{"compound": "ReAl6", "space_group": "Cmcm", "system": "0.2 at.% excess Al", "method": "RPBE + transition-state theory with r²SCAN vibrations", "remark": "the same calculation in r2SCAN missed its lab check on diffusion in compounds; a lower path may exist; may depend on the cell's size", "E_a of the formula-unit net-transport diffusivity (not tracer) at 300 °C, ∥ c [eV]": 3.57, "base-10 logarithm of the formula-unit diffusion coefficient for net, non-tracer transport parallel to c, in cm²/s, at 100 °C": -50.0, "base-10 logarithm of the formula-unit diffusion coefficient for net, non-tracer transport parallel to c, in cm²/s, at 300 °C": -33.2, "base-10 logarithm of the formula-unit diffusion coefficient for net, non-tracer transport parallel to c, in cm²/s, at 400 °C": -28.5}